Computed values

r2SCAN, from the optical spectrum gives ordered Hf0.8Zr0.2C (I4/m) a plasma energy of the free electrons of 3.58 eV.

r2SCAN+rVV10, from the optical spectrum gives Ta7Mo (Cmmm) a plasma energy of the free electrons of 7.30 eV.